{"formula": "Cu2S3Zr", "sg": "P21/m", "xc": "r²SCAN+D3(BJ)-ATM+SOC", "remark": "doubtful: it includes the strain energy of another functional's geometry", "ΔH_f [eV per atom]": -1.00}
{"formula": "Pd2S3", "sg": "Pmmn", "case": "sheet, 1 layer", "xc": "vdW-DF-cx", "ΔH_f [eV per atom]": -0.32}